r2SCAN predicts that SnMn2YSi (Cmcm) (remark: doubtful: the cells may be in different spin or electronic states, so their differences needn't come from the stated change) has an average nearest-neighbor distance around Si (CN = 5) of 2.498 angstrom.